First-principles data

SiH2I2 adsorbed on Si-terminated NbSi2(10-12) precovered with 13.7 Si per nm², 1.53 nm² cell by rev-vdW-DF2 (remark: the layer has a lower arrangement that the search missed) → d_max(I-Si) within the adsorbate 2.47 Å, intra-adsorbate Si–H bond length 1.49 Å
SiH₂I₂ on Si-terminated C54 TiSi₂(111) with a preadsorbed fluorine density of 15.4 × 10¹⁴ atoms/cm², 1.36 nm² cell by rev-vdW-DF2 (remark: the surface itself rearranges; the layer rearranges into a lower form than its reference; the layer has a lower arrangement that the search missed; may include a further rebuilding of the surface) → d_max(I-Si) within the adsorbate 2.46 Å, intra-adsorbate Si–H bond length 1.49 Å